{"compound": "TiNbMn4", "space_group": "R3m, No. 160", "method": "DFT-r2SCAN", "maximum ρλ over the transport axes [×10⁻¹⁶ Ω m²]": 16.2, "current spin polarization [%]": -6}
{"compound": "NiAs-type RhBi", "space_group": "P63/mmc, No. 194", "method": "DFT-r2SCAN", "maximum ρλ over the transport axes [×10⁻¹⁶ Ω m²]": 11.7}